MACE-MPA-0 (machine-learned potential) run on cubic NbO₂ (space group Fm3̄m), at 6 GPa (remark: without LO-TO splitting) finished: highest zone-center phonon frequency = 436 cm-1
DFT (PBEsol) run on trigonal AlGaN₂ (space group P3m1), +1% uniaxial strain along [0001] (remark: without LO-TO splitting) finished: highest zone-center phonon frequency = 759 cm-1
Stillinger-Weber (force field) run on rhombohedral Cd₃S₃SeZn (space group R3m), +2.4% biaxial strain in the (10-10) plane, other dimensions held (remark: without LO-TO splitting) finished: highest zone-center phonon frequency = 396 cm-1
MACE-MPA-0 (machine-learned potential) run on CuAu-ordered GaInSb₂ (space group P4̄m2) (remark: without LO-TO splitting) finished: highest zone-center phonon frequency = 192 cm-1